Simulation summary

Sn₇Co₂Ca (I4/mmm) by MACE-MPA-0 (machine-learned potential) → elastic constant C44 17.78 GPa, Poisson's ratio (Hill average) 0.330, longitudinal speed of sound in a polycrystal 3.707 km/s, transverse speed of sound in a polycrystal 1.869 km/s, elastic Debye temperature 220.9 K